Calculated properties

r2SCAN ΔSCF on r2SCAN+rVV10 geometries predicts that an N atom (in NH; bonded to H, and to O of the surface; accepting an H bond from O) of reacted atomic N (turned into NH (with H from the slab, on O)) on α-cristobalite SiO2(101) with 4.9 single silanols per nm² (coverage 0.61 per nm²) (remark: not checked against measurements; other products may be lower; about the mean of a spin-split line) has an initial-state part of the N 1s shift (relative to N bonded to 3 H in gaseous NH3) of 3.14 eV.

PBEsol ΔSCF on HSE06 geometries gives an N atom (bonded to 1 H at 1.01 Å and 2 Si at 1.72 to 1.73 Å; bonded to the added H; 0.4 Å into the amorphous Si3N4 from the interface) at interstitial H (charge 0; spin moment 1 μB; 0.3 Å into the Si from the interface) in a stack of Si₃N₄ on (001) silicon (remark: atoms' shifts narrowly missed their lab check; one small model of the interface; the H stays a proton, with its electrons on the stack's own atoms) an initial-state part of the N 1s shift (relative to the mean line inside the amorphous Si3N4 without the defect) of -0.06 eV and a final-state (screening) part of the N 1s shift (relative to the mean line inside the amorphous Si3N4 without the defect) of -0.15 eV.